Computed values

PBEsol predicts that P substituting for Si at the (112)[1-10] symmetric tilt grain boundary in C11b MoSi2 (one solute atom per 0.82 nm²) (remark: not checked against measurements; the solute relaxes over 1 Å off that site) has a segregation energy from a substitutional site in bulk MoSi2 (negative if bound) (most stable site) of -0.72 eV.